[Ti(C5H7O2)(OH)(H2O)3]²⁺ in aqueous solution, octahedral, singlet, ligand bound by 2 carbonyl O; ligand, in any protonation state: acetylacetonate by B3LYP-D4/C-PCM with 12 explicit outer waters => mean bond length from Ti to the ligand's carbonyl O 1.957 Å, average titanium–hydroxide bond distance 1.746 Å, mean bond length ⟨Ti–O_w⟩ 2.070 Å, number of hydrogen bonds accepted from the solute by outer-shell water molecules 7, total number of HBs accepted from the outer solvating waters 2